First-principles data

Calculations on the (010) orthorhombic Ag<sub>2</sub>SbSeTe<sub>2</sub> surface in Cmc2<sub>1</sub> (10.8 Å thick film) with DFT (r2SCAN) yield a ⟨d<sub>NN</sub>⟩ of 2.684 Å, a slab thickness between the outermost nuclei of 8.814 Å and a minimum atomic pair distance r<sub>min</sub> of 2.557 Å.
Calculations on Bi incorporated on the Se sublattice (next to 3 Cd and 3 Mg) in trigonal Cd<sub>2</sub>MgSSe<sub>2</sub> in P3m1 (site fraction 1/18) with DFT (r2SCAN) yield a unit-cell parameter a of 3.923 Å, a unit-cell edge length c of 9.702 Å, an avg. dopant–NN distance (6 neighbors) of 2.954 Å and a relative change in volume per atom of 1.396 %.
With DFT (r2SCAN), we obtain for the (110) surface of Sc5Ag4In in P4/mmm (9.6 Å film) a surface energy of 1.2 J/m².
Calculations on a neutral Pd-on-Sn antisite (site 3 of 3) in tetragonal InPd<sub>3</sub>Sn<sub>4</sub>Sr<sub>2</sub> in P-4m2 (supercell of 30 atoms) with hybrid DFT (HSE06) yield an average DOS within approximately ±0.4 eV of the Fermi level of 0.380 states/eV per atom.